In in I4/mmm, tetragonal, bct structure, (011) plane sheared toward [100], with the other stresses relaxed by DFT-r2SCAN (remark: in r2SCAN the structure is unstable, or nearly so, even before it's strained) -> change in volume when sheared to 1.4% strain 0.0 %, change in volume when sheared to 3.5% strain 0.1 %, change in volume when sheared to 5.2% strain 0.2 %, change in volume when sheared to 6.1% strain 0.2 %, change in volume when sheared to 7% strain 0.3 %, change in volume when sheared to 7.4% strain 0.4 %
baddeleyite-type HfO<sub>2</sub>, C<sub>O</sub>-Lu<sub>Hf</sub> complex, charge +2, spin 1/2, on the O site with 3 Hf at a mean 2.08 Å, about C1 symmetry, nucleus: O with 1 C at 1.41 Å and 3 Hf at 2.22 to 2.53 Å, 1.41 Å from the atom with the most spin by DFT-HSE06 -> local p-channel spin population (PAW-sphere projection) 0.055 electrons
bare ZrN(100), ordered monolayer of the phosphonic acid C12H27O3P (R-PO(OH)2 → RPO3H* + ½ H2, R = dodecyl), 3.82 molecules per nm², 2 per cell by rev-vdW-DF2 (remark: this kind of calculation missed its lab check) -> adlayer thickness from the outermost atom of the uncoated surface to that of the adsorbates, disregarding hydrogen 13.6 Å
O<sub>3</sub> on the (101) surface of α-cristobalite SiO<sub>2</sub> carrying 4.9 OCH<sub>3</sub> groups per nm², molecular adsorption, coverage 0.61 nm⁻² by HSE06-D3//r2SCAN+rVV10 (remark: not checked against measurements; at best metastable, as a reacted form is lower in r2SCAN+rVV10) -> adsorbate binding energy E<sub>b</sub> (more negative = stronger binding) -0.04 eV
HI adsorbate on Ir(111) precovered with acetylacetonate (acac) at an areal density of 3.1 nm⁻², 1.61 nm² cell, acac: acetylacetonate by rev-vdW-DF2 (remark: the layer has a lower arrangement that the search missed; the search may have missed a lower arrangement of the layer) -> d_I–H of the adsorbed species 1.63 Å
bare Pt(111), N atom (in FN; bonded to F, and to Pt of the surface) of reacted NF3 (split into FN (on Pt) and 2 × F (on Pt)), coverage 0.94 per nm² by r2SCAN ΔSCF on r2SCAN+rVV10 geometries (remark: its lab check passed, but had no case like this; other products may be lower) -> N 1s core-level binding energy relative to E<sub>F</sub> (calibrated against one experimental peak) 398.18 eV
transition state for the gas-phase ligand-exchange reaction B(CH<sub>3</sub>)<sub>3</sub> + SiCl(CH<sub>3</sub>)<sub>3</sub> → BCl(CH<sub>3</sub>)<sub>2</sub> + Si(CH<sub>3</sub>)<sub>4</sub>, on the S = 0 spin surface by ωB97X-D3(BJ) -> forming Si–C bond length 2.27 Å, Mayer bond order of the developing silicon–carbon bond 0.38
cubic diamond (C), Se<sub>C</sub>, overall spin moment 1 μB when the defect charge is +1, 0 μB when it is 0 by DFT-HSE06 (remark: such values missed their lab check) -> relaxation energy in charge state +1, from the equilibrium geometry of charge state 0 0.41 eV, Huang–Rhys factor in charge state +1, starting from the geometry of charge state 0 8.3, accepting-mode phonon energy ħΩ for charge state +1, along the +1/0 configuration coordinate 50 meV, relaxation energy in charge state 0, from the equilibrium geometry of charge state +1 0.41 eV, Huang–Rhys factor in charge state 0, starting from the geometry of charge state +1 7.6, accepting-mode phonon energy ħΩ for charge state 0, along the +1/0 configuration coordinate 54 meV
NTa in P-62m, hexagonal, potassium impurity atoms dissolved, rich limits from the elemental reference phases or the onset of spontaneous vacancy formation, neglecting secondary compound phases by optB86b-vdW on r2SCAN geometries (remark: the same calculation in r2SCAN missed its lab check; may not be converged with the cell's size; this route is in doubt) -> activation energy for Ta-vacancy-mediated diffusion at equilibrium under Ta-rich conditions, referenced to the most stable site 7.04 eV, equilibrium E<sub>a</sub> for Ta-vacancy-assisted diffusion from the ground-state site, N-rich 4.36 eV
substitutional P on the Ta site in amorphous TaC, average over sites by DFT-r2SCAN (remark: a learned potential made the glass) -> Bader charge of P 0.30 e, volume enclosed by the zero-flux surfaces around P 14.9 Å³, atomic magnetic moment of P 0 μ_B, nearest-neighbor distance of P 1.87 Å
SiO2 on Si(111), Si dangling bond (backed by two O and one Si) (charge +1; 1.2 Å into the amorphous SiO2 from the interface; nearest its centre are Si at 0.0 Å, O at 1.6 Å and O at 1.6 Å) in a stack by PBEsol on HSE06 geometries (remark: atoms' shifts narrowly missed their lab check; one small model of the interface) -> defect-induced initial-state Si 2p core-level shift for one atom 3.5 Å from the defect center 0.53 eV, initial-state O 1s core-level shift (CLS) in binding energy due to the defect for a single atom at 3.6 Å from its centre (lower in value of 2 inequivalent sites there) 0.35 eV, change in O 1s binding energy on introducing the defect (initial-state model, single atom, higher in value of 2 kinds of site 3.6 Å from the defect centre) 0.56 eV, defect-induced initial-state O 1s core-level shift for one atom 3.7 Å from the defect center 0.57 eV, defect-induced initial-state Si 2p core-level shift for one atom 3.7 Å from the defect center 0.51 eV, defect-induced initial-state Si 2p core-level shift for one atom 3.9 Å from the defect center 0.54 eV
bare AlN(10-10), N atom (bonded to 2 C and Hf, and to Al of the surface; one of 2 alike) of adsorbed HfCp(NMe2)3 (with a ligand detached from its metal), coverage 0.59 per nm² by r2SCAN ΔSCF on r2SCAN+rVV10 geometries (remark: its lab check passed, but had no case like this; partly dissociated, with a bond stretched by over 18%; at best metastable, as a reacted form is lower) -> N 1s core-level shift with respect to the substrate line 2.62 eV, initial-state N 1s chemical shift referenced to the substrate signal 2.12 eV, final-state contribution to the N 1s core-level shift relative to the substrate peak 0.50 eV
AsGa, Mn<sub>Ga</sub>, charge 0, spin 2, about C3v symmetry, nucleus: Ga with 4 As at 2.45 to 2.46 Å, 4.0 Å from the atom with the most spin, mean of 3 alike by DFT-HSE06 -> Voronoi atomic spin population ρ 0.002 electrons, l = 0 projected spin population in the atom's PAW sphere 0.004 electrons, local p-channel spin population (PAW-sphere projection) -0.003 electrons, d contribution to the site's PAW-sphere spin magnetisation -0.002 electrons
reaction TiCp2* + H* → Ti(Cp)* + CpH* on Si-terminated C49-TiSi2(021) (axes a < c < b) by harmonic transition-state theory on rev-vdW-DF2 (remark: this method missed its lab check on barriers; the surface itself rearranges; the saddle is only one stage's, and another may be higher; DFT didn't follow the whole path) -> log10(k<sub>f</sub>/s⁻¹) at 200 °C, per site at unit coverages 2.4, log10(k<sub>f</sub>/s⁻¹) at 300 °C, per site at unit coverages 4.2, log10(k<sub>f</sub>/s⁻¹) at 400 °C, per site at unit coverages 5.5
(001)-oriented polar orthorhombic Hf<sub>0.5</sub>Zr<sub>0.5</sub>O<sub>2</sub> (space group Pca2_1) between short-circuited nitrogen-terminated TiN(111) electrodes, 8 cation planes thick, ordered alloy, rock-salt TiN strained to fit the film, abrupt single-domain model, polarization counted from cubic fluorite, with 1/2 O added and 1/2 H added for each outermost cation at its top interface, polarized away from the top interface by RPBE on r2SCAN+rVV10 geometries (remark: not checked against measurements; an electrode reconstructed; an electrode reconstructed in the reference capacitor; includes any change in the interface's reconstruction) -> interface hydroxylation energy vs. O<sub>2</sub> and H<sub>2</sub> at 0 K, without corrections -3.07 eV per OH added
α-Al<sub>2</sub>O<sub>3</sub> (0001) (hydroxylated, bridging OH: 15.3 nm⁻²), C atom (in a molecule with no bond to the surface; bonded to H, 2 C and Hf; one of 8 alike) of intact adsorbed Hf(MeCp)2Me(OMe), surface coverage 0.73 nm⁻² by PBEsol ΔSCF on r2SCAN+rVV10 geometries (remark: not checked against measurements) -> core-level C 1s binding-energy shift (relative to C bonded to H, 2 C and Hf in gaseous Hf(MeCp)2Me(OMe), a mean over 8 such atoms) -0.80 eV
reaction Ni(CH2CHCH2)(Cp)* → Ni(CH2CCH2)(Cp)* + H* on Ni-terminated δ-Ni2Si(100) (axes b < a < c) precovered with 22.9 Ni per nm², slab area 1.05 × 10⁻¹⁴ cm² per cell by harmonic transition-state theory on optB88-vdW//rev-vdW-DF2 (remark: the same calculation in rev-vdW-DF2 missed its lab check on clean surfaces' barriers; an adsorbate's ring lies on the surface, and has nearly left its metal; an adsorbed state may be short-lived; the program warned about an electronic state; may be too fast, as any rise to the separated fragments isn't counted) -> log10 k<sub>fwd</sub> (s⁻¹) at 200 °C 2.4, log10 k<sub>fwd</sub> (s⁻¹) at 300 °C 4.3, log10 k<sub>fwd</sub> (s⁻¹) at 400 °C 5.6
4H-SiC(000-1) with one H per top C atom, after an uptake of 1.0 HCl nm⁻², reaction HCl(g) → HCl(surface, split or whole), periodic surface cell, 0.98 nm² in area by r2SCAN+rVV10 (remark: this method missed its lab check on metals; a rebuilt layer, which a real surface needn't reach; on the hexagonally stacked one of this polytype's two terraces) -> avg. reaction energy, zero to current coverage -0.54 eV
*CH<sub>3</sub>CH<sub>2</sub>OH → *CH<sub>3</sub>CH<sub>2</sub>O + *H on CH<sub>2</sub>CHCH<sub>2</sub>*-precovered Rh(111), 3.0 CH<sub>2</sub>CHCH<sub>2</sub>* nm⁻², slab area 1.01 × 10⁻¹⁴ cm² per cell by harmonic transition-state theory on optB88-vdW//rev-vdW-DF2 (remark: the same calculation in rev-vdW-DF2 missed its lab check on clean surfaces' barriers; any barrier to entering the layer is left out) -> log10(reaction probability per collision from the gas) at 300 °C, site blocking by the layer ignored -2.5
C-type O<sub>3</sub>Y<sub>2</sub>, O<sub>i</sub>, overall spin moment 1 μB when the defect charge is -1, 0 μB when it is -2 by DD-r2SCAN (remark: one charge is never the lowest (negative U); such values missed their lab check) -> emission FWHM at 0 K for electron capture in charge state -1 0.63 eV
gaseous WCpH2, name: (cyclopentadienyl)dihydridotungsten by G0W0@ωB97X-D3(BJ)//ωB97X-D3(BJ) (remark: not checked against measurements; a ground state's spin is unsure) -> binding energy of occupied level 13 counted down from the HOMO, degenerate levels counted once 14.6 eV, binding energy of occupied level 14 counted down from the HOMO, degenerate levels counted once 14.7 eV, binding energy of occupied level 15 counted down from the HOMO, degenerate levels counted once 18.4 eV, binding energy of occupied level 16 counted down from the HOMO, degenerate levels counted once 18.8 eV, binding energy of occupied level 17 counted down from the HOMO, degenerate levels counted once 23.4 eV, binding energy of occupied level 18 counted down from the HOMO, degenerate levels counted once 27.9 eV
interstitial carbon near the 4H-SiC(0001)/Al<sub>2</sub>O<sub>3</sub> interface, 0.6 Å into a-Al<sub>2</sub>O<sub>3</sub> from interface 2 (C-face 4H-SiC(000-1)/Al<sub>2</sub>O<sub>3</sub>), coordinated by 1 C and 1 O in charge state +2, by 1 Al, 1 C and 1 O in charge state -4 by DFT-r2SCAN (remark: one site in one model; one charge is only metastable; includes a wider rearrangement of the stack; the same calculation in HSE06 missed its lab check) -> +2/0 trap level above the valence band edge of 4H-SiC -0.76 eV, +1/0 trap level above the valence band edge of 4H-SiC -1.86 eV
hafnon (HfO<sub>4</sub>Si), Cu<sub>Hf</sub>, charge +1, spin 2, about C1 symmetry, nucleus: Si with 4 O at 1.60 to 1.71 Å, 4.11 Å from the atom with the most spin by PBEsol on HSE06 geometries (remark: a lower, rearranged state exists) -> Voronoi atomic spin population ρ -0.005 electrons
the aqueous reaction HCl + TiF3(NH2) → NH3 + TiF3Cl, undissociated molecules at 1 mol/L in pure water, no explicit solvent by r2SCAN-D4/SMD//B3LYP-D4 (remark: checked against only a few measurements) -> change in Gibbs energy on reaction at 25 °C -60.9 kJ/mol